DFT results

crystal, case, theory, remark, nuclear quadrupole coupling constant C_Q of ²H [MHz], asymmetry parameter η of the electric field gradient tensor
amorphous InGaZnO₄ quenched at 270 K/ps, "H atom (neighbours Ga at 1.64 Å (which has 3 O), Zn at 1.86 Å (3 O); nearest O at 2.52 and 2.71 Å) at an O vacancy holding one H (charge +1; as H on metal; the missing O was bonded to 1 Ga and 3 Zn; nearest metals Ga at 1.8 Å, Zn at 2.1 Å, Zn at 2.3 Å, Zn at 2.8 Å and Zn at 2.9 Å)", LAK on r2SCAN geometries, "such values missed their lab check, which had only other elements; a learned potential made the glass", 0.062, 0.42